DFT (r2SCAN) gives In8Ga4Sb5P7 (C2) a conduction-band effective mass of 0.04 m0.
DFT (LDA) predicts that InGa<sub>2</sub>AlO<sub>6</sub> (R-3) has a conduction-band effective mass of 0.26 m0.